DFT results

Q: What does PET-OMat-S (machine-learned potential) give for L12 LaTl3 (Pm-3m)?
A: The heat of formation is -0.4 eV/atom.
Experimentally, it has a formation enthalpy of -43.27 kcal/mol (AuCu3 type, 298 K, DTA).

Q: What does DFT-PBEsol give for Cd3S2Se (P3m1) (remark: doubtful: it includes the strain energy of another functional's geometry)?
A: The heat of formation is -0.6 eV/atom.

Task: estimate the rev-vdW-DF2 result for WMoAs2I2 (P-6m2).
Answer: heat of formation 0.2 eV/atom

Q: What does PET-OMat-S (machine-learned potential) give for Pb2Cd3S4Se (Imm2)?
A: The heat of formation is -0.5 eV/atom.

Task: estimate the DFT (r2SCAN) result for Li2In2SeS3 (C2).
Answer: heat of formation -1.1 eV/atom

Task: estimate the DFT (LDA) result for CoRuCuAl (I-4m2) (remark: doubtful: it includes the strain energy of another functional's geometry).
Answer: heat of formation -0.1 eV/atom

Q: What does DFT-PBEsol give for TaTi3Si3Ge (Pm)?
A: The heat of formation is -0.5 eV/atom.

Q: What does DFT-PBE give for Cd3HgZn2Se6 (P3m1)?
A: The heat of formation is -0.6 eV/atom.

Q: What does TPSS give for Ni2GaSb (Pmn21) (remark: doubtful: it includes the strain energy of another functional's geometry)?
A: The heat of formation is -0.3 eV/atom.

Q: What does PBE+D4 give for Mg5Hg2SeTe6 (Imm2) (remark: doubtful: it includes the strain energy of another functional's geometry)?
A: The heat of formation is -0.7 eV/atom.

Q: What does DFT (r2SCAN) give for HfTi3Si4 (Pmn21) (Pmn21-type order, 40% pairs of dissimilar atoms)?
A: The heat of formation is -0.8 eV/atom.

Q: What does PBE+U give for AgNiHf2F11 (C2/m)?
A: The heat of formation is -3.4 eV/atom.